First-principles data

At the LAK with a full core hole on r²SCAN geometries level, an O atom (neighbours Ga at 1.87 Å (which has 4 O), Zn at 1.90 Å (3 O), Zn at 1.97 Å (4 O), Zn at 2.15 Å (4 O); 2.75 Å from the defect) at an O vacancy (charge +2; the missing O was bonded to 4 Zn; nearest metals Zn at 2.3 Å, Zn at 2.5 Å, Zn at 2.7 Å, Zn at 2.7 Å and Ga at 3.3 Å) in a-Ga-Zn-O (cation ratio Ga:Zn = 1:1) (convolved with a 1 eV broadening function, energies calibrated on the observed peak of ZnO) (remark: such values missed their lab check; a learned potential made the glass) shows an O K-edge absorption threshold (taken at a cross-section of 0.25 Mb) of 532.24 eV, a normalized first moment of the O K-edge XAS spectrum over 528–548 eV of 538.79 eV, an O K-edge XANES peak energy (peak 1 of 3) of 534.0 eV, an energy of the 2nd of 3 peaks in the O K-edge XANES of 541.9 eV and an oxygen K-edge NEXAFS peak position (3rd peak out of 3) of 544.0 eV. According to ωB97M-V//ωB97X-D3(BJ), the gas-phase dissociative ionization e⁻ + Mg(EtCp)F → Mg(EtCp) + F⁺ + 2 e⁻ (remark: not checked against measurements) has a minimum energy thermochemically required for the reaction at 0 K of 23.58 eV. According to r²SCAN+rVV10, atomic nickel adsorbed on a freestanding monolayer of gray arsenic (remark: not checked against measurements) has a binding energy of the free neutral atom to the sheet (positive if bound) of 3.44 eV. According to PBEsol ΔSCF on r²SCAN geometries, the Si–Cl complex (Si(Zr)–Cl(O)) in monoclinic zirconia in #14 (charge -1, on the O site with 3 Zr at 2.05 to 2.16 Å, atom: Zr with 6 O at 2.09 to 2.33 Å and 1 Cl at 2.76 Å, 2.8 Å from the defect) (remark: such values missed their lab check, which had only other elements) has a ΔEB(Zr 3d) relative to the perfect crystal of -0.43 eV. According to r²SCAN, the (110) face of cubic aluminum antimonide in #216 (19.7 Å thick slab, relaxed (1×1) surface cell, cleaved between planes 2.18 Å apart, both surfaces terminated by Al and Sb, topmost Sb atom) has an out-of-plane displacement Δz from the bulk site (positive outward) of 0.25 Å, an in-plane shift Δr∥ from the bulk lattice site of 0.19 Å, a QTAIM atomic charge of -1.50 e and a minimum Sb-Al distance of 2.645 Å. According to r²SCAN+rVV10, the band of the less bonded N-H stretch of hydrogen-bonded NH2 bonded to Hf and Si (one mode per cell) at the reacting site before the step N-HfCl3* + N2H4 → N-HfCl2(NHNH2)* + HCl (earlier: HfCl4 binds at N-H and loses Cl as HCl) on β-phase Si3N4 (0001) surface with areal densities of 6.0 NH2/nm² and 6.0 NH/nm² (simulation cell of 1.5 nm²) has a mean bond distance of the stretching bonds of 1.017 Å, a longitudinal Cartesian force constant between the bonded atoms of 39.4 eV/Å² and a H···Cl hydrogen-bond length of 2.51 Å. At the HISS + one-dimensional multiphonon theory with HSE06 coupling level, Pt on Si's site next to interstitial O in diamond cubic Si in Fd-3m (net spin 0 μB at charge 0 and 1 μB at charge -1) (remark: such values missed their lab check badly, and real capture can be far faster) shows an electron capture cross-section σn at room temperature via direct multiphonon emission, defect charge q = 0 before capture of 1e-16 cm². At the r²SCAN with HSE06 band edges level, Pt in an interstitial position (Pt(i)) in ordered Hf0.5Zr0.5O2 in #65 (remark: a lower state may be missing) shows a zero-phonon line for electron capture in charge state +1 of 2.81 eV, a reorganisation energy λ for electron capture by a centre of charge +1 of 1.51 eV, an average vibrational quantum for electron capture by a centre of charge +1 of 53 meV, a lower bound on the Huang–Rhys factor S for electron capture in charge state +1 of 28.2, a classical ΔEb for nonradiative electron capture at charge +1 of 0.28 eV and an emission linewidth at room temperature for electron capture by the +1 charge state of 0.76 eV. At the HSE level, the W–Si complex (W(Hf)–Si(Hf)) in monoclinic hafnium oxide (total magnetic moment 1 μB for q = +3 and 0 μB for q = +2) (remark: the same atoms are lower as another defect; from an extrapolated curve; such barriers missed their lab check, and real ones can be far lower) shows a classical e⁻ capture barrier (CCD curve crossing, q_initial = +3) of 2.25 eV. At the optB88-vdW//rev-vdW-DF2 level, Ir(Me-amd)(CO)2 adsorbed on Ir(111) precovered with 6.2 CH3 per nm² (1.61 nm² cell, Me-amd: N,N'-dimethylacetamidinate) (remark: the same calculation in rev-vdW-DF2 missed its lab check on clean surfaces) shows a ΔE_ads (negative for stable adsorption) of -1.80 eV and an adsorption energy penalty vs. the clean surface (positive = weaker binding) of 1.56 eV. According to transition-state theory on HSE06-D3(BJ)//r²SCAN+rVV10, the etch step (*Ge)GeF3 + H2O(g) → *GeH + GeF3(OH)(g) (H2O breaking the last Ge-Ge back bond; once the site has reacted with 2 F2) on (111) surface of germanium with every outermost atom terminated by a single fluorine atom (in-plane cell area of 1.25 nm²) (remark: r2SCAN+rVV10 missed its lab check on barriers; a higher saddle may lie on the way; an adsorbed atom starts beneath the surface; other bonds change too) has a decadic logarithm of the barrier-crossing frequency per vacant site in s⁻¹ from the gas at 1 Torr and 25 °C of -0.6, a decadic logarithm of the barrier-crossing frequency per vacant site in s⁻¹ from the gas at 1 Torr and 250 °C of 0.4, a decadic logarithm of the barrier-crossing frequency per vacant site in s⁻¹ from the gas at 1 Torr and 600 °C of 1.2, a log10 of the forward rate constant (s⁻¹) at 25 °C, starting from the adsorbed reactant of 2.3, a log10 of the forward rate constant (s⁻¹) at 250 °C, starting from the adsorbed reactant of 7.2 and a log10 of the forward rate constant (s⁻¹) at 600 °C, starting from the adsorbed reactant of 9.9. At the r²SCAN ΔSCF on HSE06 geometries level, an O atom (bonded to 1 Zn at 2.02 Å, 1 Ga at 2.13 Å and 2 In at 2.14 to 2.25 Å; 5.0 Å from the defect's centre; 2.4 Å into the amorphous InGa3Zn2O8 from the interface) at an O vacancy (charge 0; 2.0 Å into the amorphous HfO2 from the interface) in a stack of amorphous HfO2/amorphous InGa3Zn2O8 heterostructure (remark: atoms' shifts narrowly missed their lab check; one small model of the interface; this charge may be bound only by the small cell) shows a XPS binding-energy shift of O 1s from the same atom's defect-free value of -0.11 eV.